Calculations on the band of the torsion of SiH bonded to Ge (mixed with the bend of H bonded to two Si; one mode per cell) at the reacting site after the step SiH2Cl* → SiH* + HCl(g) (at two bonded surface atoms (Ge-SiH2Cl and Ge-H)) on H/Si(110) (H-capped everywhere but the reacting site) (computational cell 1.3 nm² in area) with rev-vdW-DF2 (remark: not checked against measurements; the product may have lower forms) yield an IR intensity per cell with the field normal to the surface of 2.4 km/mol.